Simulation summary

## baddeleyite-type HfO2, Lu_Hf–Lu_Hf, total spin moment of 1 μB in the -1 charge state and 0 μB in the -2 charge state, with a metastable structure in the -2 charge state
hybrid DFT (HSE06) results
remark: one charge is never the lowest (negative U); the pair isn't bound at some charges; such energies were too low in their lab check
vertical emission energy for radiative electron capture at charge state -1: 3.52 eV

## diamond cubic Si (Fd-3m), Ge on Si's site next to interstitial Si, net spin 1 μB at charge +1 and 0 μB at charge 0, in a metastable form at charge 0
DD-r2SCAN results
remark: one charge is never the lowest (negative U); it has rearranged away from the named sites; such values missed their lab check
vertical emission energy for radiative electron capture at charge state +1: 0.23 eV
vertical defect-to-conduction-band transition energy, initial charge 0: 0.92 eV
vertical emission energy for radiative hole capture at charge state 0: 0.23 eV
Franck-Condon photoionization energy for hole release from charge +1: 0.91 eV

## monoclinic ZrO2 (P21/c), C on O's site, on the O site with 3 Zr neighbours at a mean 2.09 Å, net spin 0 μB at charge +4 and 1 μB at charge +3
hybrid DFT (HSE06) results
remark: it has rearranged away from the named sites; the host also self-traps holes; such energies were too low in their lab check
vertical emission energy for radiative hole capture at charge state +3: 1.33 eV
Franck-Condon photoionization energy for hole release from charge +4: 3.83 eV

## wurtzite ZnO (P63mc), Re on Zn's site, net spin 1 μB at charge +4 and 2 μB at charge +3
hybrid DFT (HSE06) results
remark: an unsure charge correction; such energies were too low in their lab check
vertical emission energy for radiative electron capture at charge state +4: 1.42 eV
Franck-Condon photoionization energy for hole release from charge +4: 1.13 eV

## 4H-SiC (P63mc), Cl on C's site next to vanadium (V, which isn't a vacancy) on Si's site, on the quasi-cubic site of C and the quasi-cubic site of Si, net spin 3 μB at charge +1 and 2 μB at charge 0
DD-r2SCAN results
remark: the spin is unsure; such values missed their lab check
vertical emission energy for radiative electron capture at charge state +1: 0.30 eV
vertical defect-to-conduction-band transition energy, initial charge 0: 1.15 eV
vertical emission energy for radiative hole capture at charge state 0: 2.35 eV
Franck-Condon photoionization energy for hole release from charge +1: 3.20 eV

## alpha-quartz SiO2 (P3221, No. 154), C_Si–F_O, total spin moment of 1 μB in the 0 charge state and 0 μB in the -1 charge state, with a metastable structure in the -1 charge state
DD-r2SCAN results
remark: it has rearranged away from the named sites; such values missed their lab check
vertical emission energy for radiative electron capture at charge state 0: 0.11 eV
vertical defect-to-conduction-band transition energy, initial charge -1: 4.22 eV
vertical emission energy for radiative hole capture at charge state -1: 6.36 eV
Franck-Condon photoionization energy for hole release from charge 0: 10.47 eV

## bixbyite In2O3 (Ia-3), Rh on In's site, on the In site with 6 O neighbours at a mean 2.18 Å, net spin 1 μB at charge +1 and 0 μB at charge 0
DD-r2SCAN results
remark: the host also self-traps holes; such values missed their lab check
vertical emission energy for radiative hole capture at charge state 0: 1.14 eV
Franck-Condon photoionization energy for hole release from charge +1: 2.57 eV

## InGaZnO4 (P2/m, No. 10), W_In–V_Ga, ordered cation arrangement, at the In site with 6 O nearest neighbours, mean distance 2.19 Å, net magnetization 2 μB in charge state +2 and 1 μB in charge state +1
HISS results
remark: such values missed their lab check
vertical emission energy for radiative electron capture at charge state +2: 1.36 eV
vertical defect-to-conduction-band transition energy, initial charge +1: 3.98 eV
vertical emission energy for radiative hole capture at charge state +1: 0.07 eV
Franck-Condon photoionization energy for hole release from charge +2: 2.68 eV

## diamond-cubic Ge (Fd-3m, No. 227), V_Ge–V_Ge, M_tot = 1 μ_B at q = -1, M_tot = 2 μ_B at q = -2
HISS results
remark: the spin is unsure; such values missed their lab check
vertical emission energy for radiative electron capture at charge state -1: 0.43 eV
vertical defect-to-conduction-band transition energy, initial charge -2: 0.64 eV
vertical emission energy for radiative hole capture at charge state -2: 0.42 eV
Franck-Condon photoionization energy for hole release from charge -1: 0.63 eV

## cubic BAs, Cr_B defect, M_tot = 2 μ_B at q = +1, M_tot = 3 μ_B at q = 0
hybrid DFT (HSE06) results
remark: may be a broken-symmetry spin state; such energies were too low in their lab check
vertical emission energy for radiative electron capture at charge state +1: 1.33 eV
vertical defect-to-conduction-band transition energy, initial charge 0: 1.72 eV
vertical emission energy for radiative hole capture at charge state 0: 0.10 eV
Franck-Condon photoionization energy for hole release from charge +1: 0.49 eV

## alpha-Al2O3, Hg_Al defect, M_tot = 1 μ_B at q = +2, M_tot = 2 μ_B at q = +1
hybrid DFT (HSE06) results
remark: such energies were too low in their lab check
vertical emission energy for radiative electron capture at charge state +2: 6.66 eV
Franck-Condon photoionization energy for hole release from charge +2: 1.46 eV

## beta-Ga2O3, vanadium replacing Ga, at the Ga site with 4 O neighbors (average distance 1.84 Å), spin moment 0 μB in the +2 charge state and 1 μB in the +1 charge state, with the +1 charge state in a metastable structure
DD-r2SCAN results
remark: the host also self-traps holes; such values missed their lab check
vertical emission energy for radiative hole capture at charge state +1: 0.99 eV
Franck-Condon photoionization energy for hole release from charge +2: 3.77 eV

## wurtzite AlN (P63mc), Mo on Al's site, net spin 0 μB at charge +3 and 1 μB at charge +2
DFT (r2SCAN) results
remark: such energies were too low in their lab check
vertical emission energy for radiative electron capture at charge state +3: 3.60 eV
Franck-Condon photoionization energy for hole release from charge +3: 1.31 eV

## HfZrO4 (Pc), C on O's site next to interstitial H, on the O site with 2 Hf + 1 Zr neighbours at a mean 2.11 Å, net spin 1 μB at charge +2 and 0 μB at charge +1, in a metastable form at charge +1
HISS results
remark: it has rearranged away from the named sites; one charge is never the lowest (negative U); such values missed their lab check
vertical emission energy for radiative electron capture at charge state +2: 2.36 eV
vertical defect-to-conduction-band transition energy, initial charge +1: 4.71 eV

## beta-Si3N4, Al_Si–V_N, 3-fold Si-coordinated N site, mean distance 1.73 Å, total magnetic moment 0 μB for q = 0 and 1 μB for q = -1
DFT (r2SCAN) results
remark: such energies were too low in their lab check
vertical emission energy for radiative electron capture at charge state 0: 0.98 eV
vertical defect-to-conduction-band transition energy, initial charge -1: 3.07 eV
vertical emission energy for radiative hole capture at charge state -1: 1.92 eV
Franck-Condon photoionization energy for hole release from charge 0: 4.01 eV

## hexagonal La2O3 (P-3m1), Co on La's site, net spin 2 μB at charge -2 and 1 μB at charge -3
DD-r2SCAN results
remark: it has rearranged away from the named sites; a lower electronic state was found; the host also self-traps holes; such values missed their lab check
vertical emission energy for radiative hole capture at charge state -3: 4.43 eV

## α-GaN, Cd_Ga–Zn_Ga, total spin moment of 1 μB in the -1 charge state and 0 μB in the -2 charge state, with a metastable structure in the -2 charge state
DD-r2SCAN results
remark: the pair isn't bound at some charges; such values missed their lab check
vertical emission energy for radiative electron capture at charge state -1: 1.68 eV
vertical defect-to-conduction-band transition energy, initial charge -2: 2.57 eV
vertical emission energy for radiative hole capture at charge state -2: 1.12 eV
Franck-Condon photoionization energy for hole release from charge -1: 2.01 eV

## cubic Y2O3, Ge_Y defect, 6-fold O-coordinated Y site, mean distance 2.28 Å, total magnetic moment 1 μB for q = 0 and 0 μB for q = -1
hybrid DFT (HSE06) results
remark: one charge is never the lowest (negative U); such energies were too low in their lab check
vertical emission energy for radiative electron capture at charge state 0: 0.99 eV
vertical defect-to-conduction-band transition energy, initial charge -1: 4.00 eV

## zinc-blende GaP, Re_Ga defect, M_tot = 0 μ_B at q = 0, M_tot = 1 μ_B at q = -1
hybrid DFT (HSE06) results
remark: such energies were too low in their lab check
vertical emission energy for radiative electron capture at charge state 0: 0.29 eV
vertical defect-to-conduction-band transition energy, initial charge -1: 0.63 eV
vertical emission energy for radiative hole capture at charge state -1: 1.63 eV
Franck-Condon photoionization energy for hole release from charge 0: 1.97 eV

## HfSiO4 (I41/amd, No. 141), Co_Hf defect, M_tot = 5 μ_B at q = 0, M_tot = 4 μ_B at q = -1
HISS results
remark: such values missed their lab check
vertical emission energy for radiative electron capture at charge state 0: 5.29 eV
vertical defect-to-conduction-band transition energy, initial charge -1: 8.00 eV
vertical emission energy for radiative hole capture at charge state -1: 0.21 eV
Franck-Condon photoionization energy for hole release from charge 0: 2.91 eV

## wurtzite BeO, V_O defect, M_tot = 1 μ_B at q = +1, M_tot = 0 μ_B at q = 0
DFT (r2SCAN) results
remark: such energies were too low in their lab check
vertical emission energy for radiative electron capture at charge state +1: 3.43 eV
vertical defect-to-conduction-band transition energy, initial charge 0: 7.05 eV
vertical emission energy for radiative hole capture at charge state 0: 1.51 eV
Franck-Condon photoionization energy for hole release from charge +1: 5.13 eV

## C (Fd-3m, No. 227), Pt_C defect, M_tot = 1 μ_B at q = +1, M_tot = 0 μ_B at q = 0
DFT (r2SCAN) results
remark: the spin is unsure; a lower electronic state was found; such energies were too low in their lab check
vertical emission energy for radiative electron capture at charge state +1: 1.97 eV
vertical defect-to-conduction-band transition energy, initial charge 0: 2.59 eV
vertical emission energy for radiative hole capture at charge state 0: 1.77 eV
Franck-Condon photoionization energy for hole release from charge +1: 2.39 eV

## tetragonal SrTiO3 (I4/mcm), Ni on Ti's site, net spin 0 μB at charge 0 and 1 μB at charge -1
DFT (r2SCAN) results
remark: one charge is never the lowest (negative U); depends on the cell's size; may include a distortion of the host itself; such energies were too low in their lab check
vertical emission energy for radiative electron capture at charge state 0: 0.45 eV
Franck-Condon photoionization energy for hole release from charge 0: 1.85 eV

## rutile TiO2, Cr_Ti defect, M_tot = 2 μ_B at q = 0, M_tot = 3 μ_B at q = -1
hybrid DFT (HSE06) results
remark: depends on the cell's size; the host also self-traps holes; such energies were too low in their lab check
vertical emission energy for radiative hole capture at charge state -1: 0.09 eV
Franck-Condon photoionization energy for hole release from charge 0: 2.16 eV